First-principles data

Calculations on a two-dimensional crystal of TiSSe (+4% in-plane uniaxial strain perpendicular to the shortest lattice vector) with DFT (PBEsol) (remark: without LO-TO splitting) yield a highest-frequency Γ mode without LO–TO splitting of 358 cm-1.
With r2SCAN meta-GGA, we obtain for MgCu$_7$S$_5$Se$_3$ [P3m1] (+0.5% biaxial strain parallel to (0001)) a unit cell dimension a of 3.759 Å, a lattice constant c of 24.82 Å, a density of 4.736 g/cm3, a mean nearest-neighbor separation of 2.275 Å, a minimum distance from Se to its nearest neighbors of 2.353 Å and a maximum distance from Se to its first-shell neighbors of 2.483 Å.
With HSE06 hybrid DFT, we obtain for UCd$_2$O$_5$ [C2/c] (+3% biaxial strain parallel to (001)) a calculated minimum direct band gap of 3.830 eV and a reciprocal of the direction-averaged inverse hole effective mass of 2.123 m₀.
Calculations on SnGeO3 [R-3] (-1% uniaxial strain along [11-20]) with HSE06 hybrid DFT yield a calculated band-gap energy of 2.71 eV.
With r2SCAN meta-GGA, we obtain for cubic tantalum carbide (under uniaxial strain of +1.6% in the [110] direction, other dimensions fixed) a calculated band-gap energy of 0.00 eV.
Calculations on SnBiTe$_3$ [R$\bar{3}$] with r2SCAN+D3(BJ) yield an atomic volume of 35.8 A^3/atom.
With r2SCAN-L, we obtain for AgCu2AsSe3S [Cm] a calculated band-gap energy of 0.00 eV.
With r2SCAN meta-GGA, we obtain for delafossite AgScO$_2$ [R$\bar{3}$m] a bulk modulus of 137 GPa.